{"formula": "hafnium zirconate", "sg": "Pc", "case": "La(Hf)-F(O), polar orthorhombic phase, Hf and Zr in alternate (001) planes, charge +1, spin 1/2, on the O site with 1 Hf and 2 Zr at a mean 2.11 Å, about C1 symmetry, nucleus: Zr with 7 O at 2.02 to 2.29 Å, 4.02 Å from the atom with the most spin", "xc": "HSE06", "remark": "a lower, rearranged state exists; the isotropic part is numerically unsure by about 3 MHz; the isotropic part lacks core polarization", "principal ⁹¹Zr hyperfine value (smallest in size) [MHz]": -9.29, "principal ⁹¹Zr hyperfine value (middle in size) [MHz]": -9.48, "principal ⁹¹Zr hyperfine value (largest in size) [MHz]": -26.0}